{"compound": "GaAs", "space_group": "F-43m", "system": "C on Ga's site at the As core of the 90° Shockley partial, Burgers vector 1/6⟨112⟩, line along ⟨110⟩, glide plane (111), core structure: glide set, with the double-period reconstruction, one defect per 16.0 Å of line", "method": "DFT (r2SCAN)", "remark": "not checked against measurements", "charge transition level ε(+1/0) in the bulk, relative to the VBM [eV]": 0.85}